Simulation summary

DFT (PBEsol) run on Ti3MoRu2 (P4/mmm) finished: lowest optical phonon at the zone centre (negative if imaginary) = 106.0 cm⁻¹
PBE0 run on tetragonal zircon BiVO4 (I41/amd) finished: lowest optical phonon at the zone centre (negative if imaginary) = 57.54 cm⁻¹
DFT-LDA run on TiSi2-type TiGe2, +1% biaxial strain in the (001) plane finished: lowest optical phonon at the zone centre (negative if imaginary) = 87.62 cm⁻¹
DFT (PBEsol) run on Li3NbO4 (Imm2) finished: lowest optical phonon at the zone centre (negative if imaginary) = -40.72 cm⁻¹
SevenNet-0 (machine-learned potential) run on TaNbRu4Cu2 (I4/mmm) finished: lowest optical phonon at the zone centre (negative if imaginary) = 47.41 cm⁻¹
GFN1-xTB (tight binding) run on VN (P-62m) finished: lowest optical phonon at the zone centre (negative if imaginary) = 138.8 cm⁻¹
SevenNet-0 (machine-learned potential) run on Hf2OSe (P63/mmc) (remark: doubtful: it relaxed to a cell whose proportions differ from the given one's by over 8%) finished: lowest optical phonon at the zone centre (negative if imaginary) = 49.91 cm⁻¹
r2SCAN meta-GGA run on Lu6P3TeSe2 (C2/m) finished: lowest optical phonon at the zone centre (negative if imaginary) = 76.54 cm⁻¹
PET-OMat-S (machine-learned potential) run on Heusler NbCo2Al (Fm-3m), +4.5% shear strain between [001] and [110] finished: lowest optical phonon at the zone centre (negative if imaginary) = 188.7 cm⁻¹
DFT (PBEsol) run on Be2SnGeAs4 (I-4), +2% biaxial strain in the (001) plane finished: lowest optical phonon at the zone centre (negative if imaginary) = 84.59 cm⁻¹
BEEF-vdW run on Li2O (Fm-3m), +4.5% uniaxial strain along [001], other dimensions held finished: lowest optical phonon at the zone centre (negative if imaginary) = 372.7 cm⁻¹
rVV10 run on Cu2PbCl6 (R3) finished: lowest optical phonon at the zone centre (negative if imaginary) = 52.34 cm⁻¹